Calculated properties

| Compound | Symmetry | Method | Mean atomic volume [A^3/atom] |
|---|---|---|---|
| tetragonal AsIn₂N | P4̄m2 | PBEsol+D3 | 21.3 |